Computed values

SiO2 (R32), at 10 GPa | PBEsol | calculated band gap 5.4 eV [experiment: SiO2 (phase not stated) at ambient pressure: band gap 9.0 eV (indirect)]